Computed values

At the r2SCAN with semicore states level, an O atom (bonded to 4 In at 2.10 to 2.17 Å) in amorphous In-Ga-Zn oxide (In:Ga:Zn = 4:1:1) (defect-free, quenched sample 5) (remark: such values missed their lab check; a learned potential made the glass) shows a ¹⁷O quadrupole coupling constant (C_Q) of 1.50 MHz.
At the rev-vdW-DF2 level, the band of the symmetric Mo-N stretch of NH bonded to three Mo (one mode per cell) at the reacting site after the step NH2* → NH* + H* (earlier: NH2 is adsorbed alone) on Mo(110) with no preadsorbed species (simulation cell of 1.1 nm²) (remark: not checked against measurements; the product may have lower forms) shows an integrated IR absorption intensity per cell, polarised along the surface normal of 0.7 km/mol.
At the RPBE level, Ru at the Σ7 (111) twist grain boundary in fcc Cu (one solute atom per 1.16 nm²) (remark: only its sign in r2SCAN was checked against measurements) shows a Rice-Wang change in work of separation per solute atom, solute at its most stable site on either fracture surface (negative if embrittling) of 0.07 eV.
According to r²SCAN, a freestanding [100]-oriented nanowire, 0.92 nm in diameter, of tetragonal Ru2Al3 (space group I4/mmm) (15 atoms per unit cell, composition Al9Ru6, T = 300 K, transport along the wire axis) (remark: not checked against measurements; another spin state competes) has a ballistic electrical conductance for a chemical potential shift of -0.2 eV of 7.70 G₀, a ballistic electrical conductance for a chemical potential shift of -0.1 eV of 6.12 G₀, a ballistic electrical conductance for a chemical potential shift of +0.1 eV of 6.95 G₀ and a ballistic electrical conductance for a chemical potential shift of +0.2 eV of 6.52 G₀.
At the r2SCAN+rVV10//rev-vdW-DF2 level, the reaction AlH2(iPr-amd)* → AlH(iPr-amd)* + H* on Al-terminated NiAl(100) (iPr-amd: N,N'-diisopropylacetamidinate) (remark: this method puts whole depositions too far uphill) shows a ΔE_rxn (species adsorbed separately) of -0.11 eV.
At the rev-vdW-DF2 level, an adlayer of BH on Rh(100) (1.16 nm² cell) shows a Φ at 16.3 adsorbates per nm² of 5.22 eV, a mean net charge per adsorbate from Bader analysis, coverage 16.3 per nm² of 0.17 e, a Φ at 21.5 adsorbates per nm² of 4.37 eV, a mean net charge per adsorbate from Bader analysis, coverage 21.5 per nm² of 0.14 e, a Φ at 23.2 adsorbates per nm² of 4.27 eV and a mean net charge per adsorbate from Bader analysis, coverage 23.2 per nm² of 0.13 e.
At the rev-vdW-DF2 level, Al(acac)I adsorbed on Al-terminated Ni2Al3(10-11) (acac: acetylacetonate) shows a shortest C-Al distance (adsorbate C, surface Al) of 2.08 Å, a shortest O-Al distance (adsorbate O, surface Al) of 1.84 Å, a longest aluminum-carbon bond length in the adsorbate of 2.46 Å, a maximum C-C bond length within the adsorbate of 1.52 Å, an aluminum–oxygen bond length in the adsorbate of 1.82 Å and a longest carbon-oxygen bond length in the adsorbate of 1.59 Å.
According to LAK on r2SCAN geometries, a Ga atom (bonded to 4 O; 3.40 Å from the defect) at interstitial H (charge -1; as H on metal; nearest metals Zn at 1.6 Å, Zn at 1.7 Å, Zn at 2.9 Å, Zn at 3.1 Å and Zn at 3.2 Å) in amorphous indium gallium zinc oxide with an atomic ratio of In:Ga:Zn = 1:3:6 (remark: such values missed their lab check; a learned potential made the glass; usually not the lowest form at this charge; includes a lasting rearrangement of the glass) has a ⁷¹Ga quadrupolar coupling constant C_Q of 15.9 MHz.
According to DD-PBE0 on HSE06 geometries, lanthanum replacing hafnium paired with copper in an interstitial position in monoclinic hafnium(IV) oxide (charge -1, spin 1/2, about C1 symmetry, nucleus: Hf with 7 O at 2.03 to 2.29 Å, 4.31 Å from the atom with the most spin) (remark: hardly checked against measurements for such a metal; this charge is never the stable one; the orbital term is left out, and may be large; the isotropic part lacks core polarization) has a ¹⁷⁷Hf isotropic hyperfine parameter a_iso of 47.7 MHz and a ¹⁷⁷Hf anisotropic hyperfine parameter b (A∥ = a + 2b) of 1.48 MHz.
At the HSE06 on r2SCAN geometries level, an O atom (neighbours Ga at 1.90 Å (which has 3 O), Ga at 1.91 Å (5 O), In at 2.14 Å (6 O); 2.98 Å from the defect) at an O vacancy holding one H (charge -1; as H on metal; the missing O was bonded to 3 Ga; nearest metals Ga at 1.9 Å, Ga at 2.2 Å, Ga at 2.5 Å, Ga at 2.5 Å and Ga at 2.9 Å) in amorphous In-Ga oxide (In:Ga = 1:2) (remark: such values missed their lab check; a learned potential made the glass; metals trap two of the electrons, and in HSE06 such forms are almost never as stable as charge +1; includes a lasting rearrangement of the glass) shows a ¹⁷O quadrupole coupling constant (C_Q) of 5.81 MHz and a quadrupolar asymmetry of 0.28.
According to r²SCAN, an O atom (bonded to 4 Zn; 3.85 Å from the defect) at interstitial H (charge -1; as a hydroxyl; nearest metals Ga at 2.3 Å, Zn at 2.6 Å, Zn at 2.7 Å, Ga at 2.7 Å and Ga at 3.4 Å) in amorphous oxide of Ga and Zn in the atomic ratio 1:5 (remark: such values missed their lab check; a learned potential made the glass; metals trap two of the electrons, and in HSE06 such forms are almost never as stable as charge +1) has a ¹⁷O quadrupole coupling constant (C_Q) of -2.51 MHz and a quadrupolar asymmetry of 0.85.
According to r2SCAN+rVV10, an N atom (in C9H24HfN3; bonded to 2 C and Hf; one of 3 alike) of the adsorbed product of the step Hf(NEtMe)4 → Hf(NEtMe)3* + NEtMe* on bare α-quartz SiO2(0001), closed by siloxane bridges (coverage 0.70 per nm²) (remark: the product may have lower forms) has a d_min(N–C) of 1.45 Å, a longest N–C bond length of 1.46 Å, a nitrogen–hafnium bond length of 2.04 Å and a Δz above the uppermost heavy atom of the adsorbate-free surface of 3.1 Å.
According to r2SCAN on r2SCAN+rVV10 geometries, a C atom (in C2H8N, which has no bond to the surface; bonded to 3 H and N; one of 2 alike) of reacted HNMe2 (turned into C2H8N (with H from the slab, with no bond to the surface)) on AlN(0001) with three OH and one H2O per four outermost Al atoms, one on each (coverage 1.00 × 10¹⁴ cm⁻²) (remark: the slab has an unscreened polarization field; the surface is metastable, as it has a lower form; other products may be lower) has a Bader charge on C in the ground state of 0.40 e, a final-state Bader charge of C, including the core-hole charge of -0.76 e and an adsorbate Bader electron gain in the core-hole state (overstates charge transfer) of 0.10.
At the r2SCAN+rVV10 level, a 3-atom tungsten nucleus on the clean IrO2(110) surface (remark: the thin slab distorts; this method missed its lab check; reactions weren't searched for, so a lower one may exist) shows a ΔE (surface-bond-breaking vs lowest-energy intact configuration) of -4.65 eV.
At the RPBE on r2SCAN+rVV10 geometries level, one Pb atom on free-standing monolayer 1H-WSe2 with O in place of one Se of the upper face (remark: the same calculation in r2SCAN+rVV10 missed its lab check) shows an E_bind at the most favourable binding site, free-atom reference, positive when bound of 0.35 eV, a transition-state energy for penetration relative to the free atom of 5.66 eV, a ΔE_min (ref. adatom on pristine sheet) of 0.08 eV and a relative energy of the pass-through transition state (zero: adatom on pristine sheet) of 6.08 eV.
According to ωB97M-V/SMD//B3LYP-D4, Si-O scission by HF(aq) + H3O⁺(aq) in Si(OH)3-OAl(OH)2(H2O) (Al silicate cluster) (reactants plus 3 explicit H2O, preformed etchant complex conc. 1 M, associative mechanism) (remark: this method missed its lab check; the metal has fewer neighbors than in many solids, so may react far more easily than its film; the metal may hold too few waters; forms with a further bridge, which can be much lower, were left out) has a gas-phase electronic contribution to the activation free energy at 25 °C of 31.8 kJ/mol, a zero-point correction to the Gibbs free energy barrier at 25 °C of -7.0 kJ/mol, a ΔH‡_thermal (25 °C, excl. ZPE) of -7.1 kJ/mol and an entropy correction (-TΔS) to the Gibbs activation energy at 25 °C of 16.4 kJ/mol.
At the GGA-PBEsol level, a 3-atom Mg cluster on bare TiC(100) (unreacted with the surface) (remark: the same calculation in r2SCAN+rVV10 missed its lab check) shows a total energy difference, heaped or upright configuration minus flat-lying configuration of 0.82 eV.
At the ωB97M-V/SMD//B3LYP-D4 level, the aqueous cleavage of the Si-O bond of Si(OH)3-OGe(OH)3 (a cluster model of SiGe's oxide) by HF2⁻ with NH4⁺ (reactants plus 3 explicit H2O, preformed etchant complex conc. 1 M, associative mechanism) (remark: this method missed its lab check) shows a gas-phase electronic contribution to the activation free energy at 25 °C of 16.3 kJ/mol, a continuum solvation contribution to ΔG‡ at 25 °C of 21.8 kJ/mol, a zero-point correction to the Gibbs free energy barrier at 25 °C of 2.2 kJ/mol, a ΔH‡_thermal (25 °C, excl. ZPE) of -1.3 kJ/mol and an entropy correction (-TΔS) to the Gibbs activation energy at 25 °C of 4.2 kJ/mol.
According to HSE, nitrogen in an interstitial position in rutile germanium(IV) oxide (remark: a lower state may be missing; the host's gap may be too narrow; this method missed its lab check) has a (+/3+) defect level above the top of the valence band of 1.68 eV and a (+/3+) defect level below the bottom of the conduction band of 2.09 eV.
According to LAK ΔSCF on r2SCAN geometries, an In atom (with a share of the trapped electrons; neighbours O at 2.10, 2.18, 2.26, 2.26 and 2.33 Å; nearest metal In at 3.13 Å; 1.9 Å from the defect) at an O vacancy (charge 0; the missing O was bonded to 4 In; nearest metals In at 1.8 Å, In at 1.9 Å, In at 2.4 Å, In at 2.5 Å and Ga at 3.5 Å) in amorphous In-Ga oxide (In:Ga = 2:1) (remark: not checked against measurements; a learned potential made the glass) has a ΔBE(In 3d) relative to the In mean in the defect-free film of -0.58 eV.
At the HSE level, lanthanum replacing zirconium paired with hydrogen in an interstitial position in tetragonal ZrSiO4 (zirconium(IV) silicate) (space group I4_1/amd) (charge +1, spin 1/2, about C1 symmetry, nucleus: Zr with 8 O at 2.06 to 2.30 Å, 2.22 Å from the atom with the most spin) (remark: this charge is never the stable one; the isotropic part is numerically unsure by about 3 MHz; the isotropic part lacks core polarization) shows a zirconium-91 principal hyperfine coupling (smallest in magnitude) of 9.43 MHz, a ⁹¹Zr hyperfine interaction tensor eigenvalue of second-largest magnitude of 9.95 MHz and a largest-magnitude principal value of the ⁹¹Zr hyperfine tensor of 11.4 MHz.
At the r2SCAN-D4/SMD//B3LYP-D4 level, the aqueous cleavage of the Si-O bond of Si(OH)2-O in the ring Si(OH)2O(SiH2O)2 (a cluster model of strained SiO2) by two HF (reactants plus 3 explicit H2O, preformed etchant complex conc. 1 M, associative mechanism) (remark: this method missed its lab check) shows a ΔG‡ at 25 °C (maximum rise in G from the reactants or any prior minimum) of 48.7 kJ/mol and a log10 of the pseudo-first-order Eyring rate constant per bond in s⁻¹ at 25 °C and 1 mol/L preassociated etchant of 4.3.
At the r²SCAN level, the P63mc phase of GaN incorporating 1.2×10²¹ Zr atoms per cm³ in place of 2.78% of its Ga atoms (periodically repeated neutral dopants, lattice constants fixed at the undoped r2SCAN values, no SOC) (remark: not checked against measurements) shows a free-electron count per dopant of 1.
According to HSE06 on r2SCAN geometries, interstitial Sr in amorphous SiBCN containing 8% H (cell average, taking the minimum-energy configuration from each cell) (remark: not checked against measurements; the glass is a bond-switching model; the guest binds to a flaw of the glass in some cells; a charge between them is left out, as it didn't stay on the guest) has a (0/2+) defect level above the top of the valence band of 1.18 eV.